Calculated properties

polar o-phase (Pca21) ZrO2 (011) film with 8 layers of metal ions and vacuum on both sides, polar axis: c, adsorbed H2O: 2 per face, cell area: 38 Å² by r²SCAN+rVV10 (remark: not checked against measurements; the bare film is only metastable; it may have no barrier to the lower form; sensitive to the arrangement of H; only metastable) -> Δ(E_vac − E_VBM) relative to the bare film (bulk VBM, mean of the two faces) -0.30 eV
polar o-phase (Pca21) Hf0.5Zr0.5O2 (100) film with 6 layers of metal ions and vacuum on both sides, polarization along the c axis, alternating Hf/Zr layers, coverage of 2 H2O per 26 Å² on each surface by one-shot HSE06 on r²SCAN+rVV10 orbitals and geometries (remark: not checked against measurements; the bare film is only metastable; sensitive to the arrangement of H) -> Δ(E_vac − E_VBM) relative to the bare film (bulk VBM, mean of the two faces) -1.64 eV